Calculated properties

Q: What does HSE06 give for the Zn2Fe2OTe3(001) surface in P-4m2 (terminated by a half layer of Te over Fe, Te and Fe, from the bulk band edges)?
A: The ionisation energy is 6.34 eV.